Calculations on Ga substituting for Ge in trigonal Al$_{2}$SrGe$_{2}$O$_{8}$ (space group P$\bar{3}$) (doped with 12.5% gallium) with r²SCAN yield a net spin moment of the cell of 1 μB and a largest spin moment on one atom of 0.651 μB.
With PBEsol, we obtain for neutral interstitial N in trigonal B$_{3}$N$_{2}$As (space group P3m1) (48-site supercell) a density of states within about 0.4 eV of the Fermi level of 0.087 states/eV per atom.
With r²SCAN, we obtain for tetragonal CdK$_{2}$GeS$_{4}$ (space group I$\bar{4}$2m) a formation energy of -1.03 eV per atom.
Calculations on monoclinic Ga$_{5}$Al$_{3}$P$_{2}$Sb$_{6}$ (space group Pm) with LDA (remark: doubtful: it includes the strain energy of another functional's geometry) yield an energy of mixing from Ga4PSb3 and Al4PSb3 in the R3m structure of 3.039 meV/atom.
With HSE03, we obtain for a (1 0 0) slab of tetragonal Sr$_{2}$Sb (space group I4/mmm) (4.9 Å thick) an ionization energy of 2.39 eV.
Calculations on cubic AlY$_{3}$ (space group Pm$\bar{3}$m) with r²SCAN yield a density of states within about 0.2 eV of the Fermi level of 1.170 states/eV per atom and a mean Fermi velocity of 3.154 10⁵ m/s.
Calculations on a (0 0 1) slab of monoclinic Ag$_{5}$Pd$_{2}$ (space group C2/c) (11.0 Å thick) with v2-sregTM yield a work function of 4.37 eV.
Calculations on monoclinic Cd$_{3}$Zn$_{5}$S$_{2}$Se$_{4}$Te$_{2}$ (space group Cm) with MACE-MPA-0 (machine-learned potential) yield a bulk modulus of 46 GPa.
Calculations on a (11$\bar{2}$0) slab of hexagonal BiHf$_{4}$AsP$_{2}$ (space group P$\bar{6}$m2) (9.3 Å thick) with HSE06 yield a work function of 3.99 eV.
Calculations on In substituting for Sn in monoclinic SnZrS$_{2}$Se$_{2}$ (space group C2/m) (1-in-6 replacement) with r²SCAN+D3(BJ) yield a lattice constant a of 13.44 Å, a lattice constant b of 3.739 Å, a lattice constant c of 6.597 Å, a mean distance from the doped site to its 6 nearest neighbours of 2.715 Å and a change in volume per atom of -1.158 %.
Calculations on a (0 0 1) slab of orthorhombic NiCo$_{4}$ (space group Immm) (12.2 Å thick) with PBEsol yield a magnetic moment of 1.47 μB per atom.
Calculations on tetragonal Fe$_{5}$TaTi$_{4}$ (space group P4/mmm) with EAM (force field) yield a volume of 14.0 Å³ per atom.
With PET-OMat-S (machine-learned potential), we obtain for a neutral Fe-on-Co antisite in tetragonal Ni$_{2}$CoFe (space group P4/mmm) (32-atom host supercell, chemical potentials taken from the elemental phases) a formation energy of 0.06 eV.
Calculations on the (001) surface of tolovkite (IrSbS) (space group P213) (12.1 Å film) with HISS yield a theoretical band gap of 1.33 eV.
Calculations on orthorhombic Ir$_{2}$ZrSi (space group Cmcm) with v2-sregTM yield a theoretical band gap of 0.00 eV.
With r²SCAN, we obtain for cubic CoFe$_{15}$ (space group Pm$\bar{3}$m) a lattice constant a of 5.725 Å.
Calculations on the neutral F vacancy in tetragonal AlBaSiF (space group P4/nmm) (32-site supercell) with WC yield a theoretical gap between filled and empty levels of 0.000 eV.
With PBEsol, we obtain for tetragonal PtRhW (space group I4mm) an elastic constant C13 of 216.9 GPa, an elastic constant C33 of 462.1 GPa, an elastic constant C44 of 157.8 GPa, a Poisson's ratio (Hill average) of 0.294, a longitudinal speed of sound in a polycrystal of 5.139 km/s and a transverse speed of sound in a polycrystal of 2.777 km/s.
Calculations on the neutral Ga vacancy in tetragonal Ga$_{2}$Y$_{4}$O (space group I4/mmm) (35-atom host supercell, chemical potentials taken from the elemental phases) with MACE-MPA-0 (machine-learned potential) yield a formation energy of 2.32 eV.
With HSEsol+SOC, we obtain for the (100) surface of Ta3WMo2 (space group Cmmm) (11.5 Å film) (remark: doubtful: it includes the strain energy of another functional's geometry) a surface energy of 3.07 J/m².
With HSE06, we obtain for tetragonal Al$_{4}$PtRh$_{3}$ (space group P4/mmm) a density of states within about 0.2 eV of the Fermi level of 0.228 states/eV per atom.
Calculations on Pb5SSe2Te2 (space group C2/m) with HSE06 (remark: doubtful) yield an electron effective mass of 0.17 electron masses.
With vdW-DF3-opt1, we obtain for a neutral In-on-Sr antisite (12-fold site) in trigonal In$_{3}$Sr$_{9}$O$_{2}$ (space group P$\bar{3}$m1) (28-site supercell) a density of states within about 0.4 eV of the Fermi level of 0.769 states/eV per atom.
Calculations on a neutral O vacancy in Pu2O2S (space group P-3m1) (30-atom cell, from the pure elements) with PBEsol (remark: doubtful) yield a formation energy of 5.20 eV.
With SOGGA, we obtain for N substituting for S in orthorhombic Cu$_{2}$Rb$_{2}$STe (space group Amm2) (1-in-6 replacement) a theoretical gap between filled and empty levels of 0.371 eV.
Calculations on cubic PdCr$_{3}$ (space group Pm$\bar{3}$n) with PBEsol+DMFT yield a largest lasting moment of a d shell in the paramagnet of 0.613 μB, a largest instantaneous moment of a d shell of 2.174 μB and a mass enhancement of the quasiparticles of 1.627.
With r²SCAN, we obtain for a (1 1 0) slab of tetragonal PdHf$_{4}$ (space group I4/mmm) (9.0 Å thick) a surface energy of 1.79 J/m².
Calculations on the (101) surface of YMn2Ga4 (space group I4/mmm) (4.0 Å film) with PBEsol yield a surface energy of 1.46 J/m².
Calculations on tetragonal Hg$_{2}$CdSnS$_{4}$ (space group I$\bar{4}$) with HSE06 (remark: doubtful: the cell and its end members may not have kept one structure) yield an energy of mixing from SnHg3S4 and SnCd3S4 in the I-42m structure of 0.857 meV/atom.
With MS1, we obtain for monoclinic W$_{5}$NbTaAl (space group Pm) a density of states within about 0.4 eV of the Fermi level of 0.638 states/eV per atom.
Calculations on neutral H in an interstitial position in rhombohedral InTi$_{2}$N (space group R3m) (28-site supercell) with PBEsol yield a density of states within about 0.4 eV of the Fermi level of 0.502 states/eV per atom.
With PBEsol, we obtain for a (1 0 0) slab of tetragonal GdCsTe$_{4}$ (space group P4/nbm) (6.8 Å thick) a mean distance to the nearest neighbour of 3.008 Å, a distance between the film's outermost nuclei of 5.549 Å and a shortest distance between two atoms of 2.790 Å.